Computed values

Formula, System, Theory, Remark, Result
"methylated amorphous SiO2 (a model of SiOCH), with 2.8 Si-CH3 and 1.4 OH per nm², carrying the product of O-H* + Ru(cymene)(chd) → O-Ru(cymene)(chd·H)*", "H2 adsorbed, 1.45 nm² of surface per supercell", r2SCAN+rVV10, one patch of a glass that a learned potential made; the slab may have a lower form, "change in the cell's dipole moment on adsorption (positive if its positive end points outward) -0.01 e Å; ΔZPE for adsorption 0.05 eV; harmonic-limit adsorption entropy at 250 °C, 1 bar -74 J/(mol K)"
"W (110), bare", "thiophene adsorbed, 1.13 nm² of surface per supercell", r2SCAN+rVV10, -, "change in the cell's dipole moment on adsorption (positive if its positive end points outward) 0.48 e Å; ΔΦ -0.78 eV; ΔZPE for adsorption -0.03 eV; harmonic-limit adsorption entropy at 250 °C, 1 bar -191 J/(mol K)"
amorphous Al2O3 with 7.2 OH per nm², "ethanol adsorbed, 1.11 nm² cell", r2SCAN+rVV10, one patch of a glass that a learned potential made; the slab has a lower form, "change in the cell's dipole moment on adsorption (positive if its positive end points outward) 0.43 e Å; ΔZPE for adsorption 0.07 eV; harmonic-limit adsorption entropy at 250 °C, 1 bar -171 J/(mol K)"
"Mo (110), bare", "octylphosphonic acid adsorbed, 1.54 nm² of surface per supercell", r2SCAN+rVV10, crowded by its periodic images, "change in the cell's dipole moment on adsorption (positive if its positive end points outward) 0.86 e Å; ΔΦ -1.03 eV; ΔZPE for adsorption -0.08 eV; harmonic-limit adsorption entropy at 250 °C, 1 bar -242 J/(mol K)"
"native oxide of tungsten, modeled as amorphous WO3 with 4.1 OH per nm²", "bis(dimethylamino)dimethylsilane adsorbed, 1.46 nm² of surface per supercell", r2SCAN+rVV10, one patch of a glass that a learned potential made, "change in the cell's dipole moment on adsorption (positive if its positive end points outward) 1.23 e Å; ΔZPE for adsorption 0.17 eV; harmonic-limit adsorption entropy at 250 °C, 1 bar -251 J/(mol K)"
bare Cu(111), "SiH4 adsorbed, 0.88 nm² cell", r2SCAN+rVV10, -, "change in the cell's dipole moment on adsorption (positive if its positive end points outward) 0.15 e Å; ΔΦ -0.29 eV; ΔZPE for adsorption -0.03 eV; harmonic-limit adsorption entropy at 250 °C, 1 bar -138 J/(mol K)"
amorphous HfO2 with 6.7 OH per nm², "trimethylaluminium adsorbed, 1.19 nm² cell", r2SCAN+rVV10, one patch of a glass that a learned potential made, "change in the cell's dipole moment on adsorption (positive if its positive end points outward) -0.27 e Å; ΔZPE for adsorption 0.09 eV; harmonic-limit adsorption entropy at 250 °C, 1 bar -210 J/(mol K)"
β-Si3N4(0001) with 6.0 OH and 6.0 NH per nm², "(ethylcyclopentadienyl)(pyrrolyl)ruthenium adsorbed, 1.50 nm² cell", r2SCAN+rVV10, the slab has a lower form, "change in the cell's dipole moment on adsorption (positive if its positive end points outward) 0.86 e Å; ΔZPE for adsorption 0.02 eV; harmonic-limit adsorption entropy at 250 °C, 1 bar -198 J/(mol K)"
"amorphous Si2N2O with 1.7 NH2, 3.4 OH and 3.4 NH per nm²", "PH3 adsorbed, 1.18 nm² cell", r2SCAN+rVV10, one patch of a glass that a learned potential made; the slab has a lower form, "change in the cell's dipole moment on adsorption (positive if its positive end points outward) 0.03 e Å; ΔZPE for adsorption 0.05 eV; harmonic-limit adsorption entropy at 250 °C, 1 bar -115 J/(mol K)"
Cu2O(100) with 5.6 bridging OH per nm² (a model of copper's native oxide), "MoOF4 adsorbed, 1.43 nm² cell", r2SCAN+rVV10, an electron probably moves on adsorption, "change in the cell's dipole moment on adsorption (positive if its positive end points outward) -0.90 e Å; ΔZPE for adsorption 0.03 eV; harmonic-limit adsorption entropy at 250 °C, 1 bar -175 J/(mol K)"
TiN(100) (clean surface), "butyl(dimethylamino)dimethylsilane adsorbed, 1.16 nm² of surface per supercell", r2SCAN+rVV10, crowded by its periodic images, "change in the cell's dipole moment on adsorption (positive if its positive end points outward) 0.48 e Å; ΔΦ -0.77 eV; ΔZPE for adsorption 0.04 eV; harmonic-limit adsorption entropy at 250 °C, 1 bar -238 J/(mol K)"
"Si(100)-(2×1) with two H per dimer, one on each dimer atom", "tricarbonyl(cycloheptatriene)molybdenum adsorbed, 1.18 nm² of surface per supercell", r2SCAN+rVV10, -, "change in the cell's dipole moment on adsorption (positive if its positive end points outward) 0.30 e Å; ΔZPE for adsorption 0.01 eV; harmonic-limit adsorption entropy at 250 °C, 1 bar -188 J/(mol K)"